First-principles data

At the DFT (r2SCAN) level, hexagonal Ga3 Ni1 Rh2 Ti3 (space group P$\bar{6}$2m, hexagonal) shows a Ga NQCC (absolute value) of 22.9 MHz and a Ga NQR frequency ν$_{NQR}$ (highest line) of 11.7 MHz.
At the DFT (r2SCAN) level, Fr2TlCuF6 (space group Fm-3m) shows a Cu NQCC (absolute value) of 0.072 MHz, a Cu NQR frequency ν$_{NQR}$ (highest line) of 0.036 MHz, an electric field gradient (EFG) V$_{zz}$ at fluorine nuclei of 13.2 ×10²¹ V/m² and a fluorine electric field gradient (EFG) asymmetry parameter of 0.00.
At the r²SCAN+rVV10 level, orthorhombic Li1 Nb1 Rb2 S4 (space group Fddd, orthorhombic) shows a Li NQCC (absolute value) of 0.030 MHz, a Li NQR frequency ν$_{NQR}$ (highest line) of 0.017 MHz, an electric field gradient (EFG) V$_{zz}$ at niobium nuclei of -3.41 ×10²¹ V/m², a niobium electric field gradient (EFG) asymmetry parameter of 0.48, a Nb NQCC (absolute value) of 26.4 MHz and a Nb NQR frequency ν$_{NQR}$ (highest line) of 4.31 MHz.
According to DFT (r2SCAN), cubic Ni6 Sc12 Sn1 (space group Im$\bar{3}$, cubic) has a Ni NQCC (absolute value) of 30.4 MHz, a Ni NQR frequency ν$_{NQR}$ (highest line) of 16.9 MHz and an electric field gradient (EFG) V$_{zz}$ at tin nuclei of 0.00 ×10²¹ V/m².
According to DFT (r2SCAN), hexagonal Ca6 N5 Ni1 (space group P6$_{3}$/mcm, hexagonal) has a Ni NQCC (absolute value) of 67.7 MHz and a Ni NQR frequency ν$_{NQR}$ (highest line) of 35.0 MHz.
According to DFT (r2SCAN), monoclinic Ba1 Be1 La2 S5 (space group P2$_{1}$/c, monoclinic) has a Be NQCC (absolute value) of 0.152 MHz and a Be NQR frequency ν$_{NQR}$ (highest line) of 0.082 MHz.
According to r²SCAN+U+rVV10, V(OH)Cl (space group R3m) has an O NQCC (absolute value) of 6.62 MHz, an O NQR frequency ν$_{NQR}$ (highest line) of 1.99 MHz, an electric field gradient (EFG) V$_{zz}$ at hydrogen nuclei of 4.27 ×10²¹ V/m², a hydrogen electric field gradient (EFG) asymmetry parameter of 0.00, a H NQCC (absolute value) of 0.295 MHz and a H NQR frequency ν$_{NQR}$ (highest line) of 0.221 MHz.
According to DFT (r2SCAN), tetragonal Ir1 Nb1 O6 Zn1 (space group P4$_{2}$nm, tetragonal) has a Nb NQCC (absolute value) of 52.9 MHz and a Nb NQR frequency ν$_{NQR}$ (highest line) of 8.50 MHz.